Calculated properties

| compound | space group | method | heat of formation [eV atom⁻¹] |
|---|---|---|---|
| RhAs2 | P-1 | r2SCAN+D4 | -0.25 |